At the RPA@r2SCAN level, As$_5$P$_3$ (space group P3m1, No. 156) shows a ΔH$_{mix}$ from the P$\bar{3}$m1 end members P and As of 30.92 meV per atom.